Computed values

r²SCAN+D3(BJ) predicts that Lu3H3I2ClBr3 [Cm] has a mean distance d_avg of the 3 nearest atoms from the Lu site of 2.169 angstrom.